DFT-LDA predicts that Al2Ga5InN4P4 [P1] has a calculated electronic band gap of 0.0 eV.
HSE06 hybrid DFT gives the (10-10) surface of BaCaF2 [R-3m] (3.8 Å film) a calculated electronic band gap of 0.0 eV.
evGW0@r2SCAN gives B3AlNP3 [Amm2] a calculated electronic band gap of 1.4 eV.
HSE06 hybrid DFT predicts that the (11-20) surface of Y3AuZn2 [P-3m1] (12.5 Å film) has a calculated electronic band gap of 0.0 eV.
HSE06 hybrid DFT gives a (100) slab of strontium manganese germanide SrMnGe [P4/nmm] (t_film = 6.0 Å) a calculated electronic band gap of 0.0 eV.
HSE06 hybrid DFT predicts that a (010) thin film of diiron carbide (thickness of about 10 Å, with substitution of the outermost Fe by Mn) has a calculated electronic band gap of 0.0 eV.
PBEsol+DMFT gives the (110) surface of CrTi2Te4 [C2/m] (7.2 Å film) a calculated electronic band gap of 0.0 eV.
HSE12s predicts that the sodium platinum telluride Na2PtTe2 [Cmc21] has a calculated electronic band gap of 1.4 eV.
HSEsol predicts that a (101) slab of V8W intermetallic [I4/mmm] (t_film = 5.7 Å) has a calculated electronic band gap of 0.0 eV.
HSE06 hybrid DFT predicts that a (010) slab of Ti2W intermetallic [P21/m] (t_film = 8.9 Å) has a calculated electronic band gap of 0.0 eV.
vdW-DF3-opt2 predicts that a (100) slab of cesium aluminum hydride CsAlH2 [Cmcm] (t_film = 14.8 Å) has a calculated electronic band gap of 0.0 eV.
r2SCAN+SOC gives a (11-20) slab of titanium indium nitride Ti2InN [R3m] (t_film = 6.1 Å) a calculated electronic band gap of 0.0 eV. Experimentally, bulk Ti2InN (Cr2AlC type, P63/mmc) has a band gap of 0 eV (a metal, no gap).
r2SCAN meta-GGA predicts that Be8SeO7 [P3m1] has a calculated electronic band gap of 5.1 eV.
HSE06 hybrid DFT predicts that a (100) slab of indium rhodium oxide InRhO3 [Pnma] (t_film = 5.4 Å) has a calculated electronic band gap of 1.4 eV.
HSE06 hybrid DFT predicts that the gallium aluminum arsenide Ga4AlAs5 [I-4] has a calculated electronic band gap of 1.6 eV. Measurements on Al0.2Ga0.8As (alloy, F-43m) find a band gap of 1.7 eV (film, host layers of quantum well solar cell).
MS1 predicts that the zirconium niobium titanium germanide Zr3NbTi2Ge4 [Amm2] has a calculated electronic band gap of 0.0 eV.
HSEsol gives the lithium palladium bromide Li2PdBr6 [P-31m] a calculated electronic band gap of 2.1 eV.
rev-vdW-DF2 gives a (100) slab of barium magnesium silver silicide BaMg2AgSi [I4mm] (t_film = 9.1 Å) a calculated electronic band gap of 0.0 eV.
HSE06 hybrid DFT gives the SnNaF2Cl (110) surface [P21/m] (t_film = 10.0 Å) a calculated electronic band gap of 4.7 eV.
SG4 predicts that the (010) surface of Ti4CuSi4 [C2/m] (3.6 Å film) has a calculated electronic band gap of 0.0 eV.
HSE06 hybrid DFT predicts that BaZn intermetallic [P63/mmc] has a calculated electronic band gap of 0.0 eV.
DFT-LDA predicts that the (010) surface of Sr3Zn2Sn4 [C2/m] (9.3 Å film) has a calculated electronic band gap of 0.0 eV.
DFT (PBEsol) gives a (11-20) slab of potassium zinc phosphide KZnP [P-6m2] (t_film = 6.0 Å) a calculated electronic band gap of 1.0 eV.
HISS predicts that Ag5Sn intermetallic [C2/m] has a calculated electronic band gap of 0.0 eV.
DFT (PBEsol) predicts that a (001) thin film of Ti2Co7 intermetallic (thickness of about 12 Å, with substitution of the outermost Co by Cu) has a calculated electronic band gap of 0.0 eV.
HSE06 hybrid DFT predicts that Ta2Ru3Al intermetallic [P4/mmm] has a calculated electronic band gap of 0.0 eV.
HSE06 hybrid DFT gives the (100) surface of Pd5Se [C2/m] (3.8 Å film) a calculated electronic band gap of 0.0 eV.
rVV10 predicts that palladium phosphide sulfide [Pbcn] has a calculated electronic band gap of 0.8 eV. As measured, PdPS (Pbcn) has a band gap of 1.4 eV (single crystal, 300 to 450 K, thermal gap, twice the activation energy, resistivity vs temperature).
HSE06 hybrid DFT gives a (100) slab of yttrium zirconium arsenide YZrAs [I4/mmm] (t_film = 4.0 Å) a calculated electronic band gap of 0.0 eV.
HSEsol predicts that Ti8Si2CN3 [Cm] has a calculated electronic band gap of 0.0 eV.
PBEsol+SOC gives a (10-10) slab of NpIrSn intermetallic [P-62m] (t_film = 6.3 Å) a calculated electronic band gap of 0.0 eV.
HSE06 hybrid DFT predicts that In4Ba6O10TeSe [I4/mmm] has a calculated electronic band gap of 1.1 eV.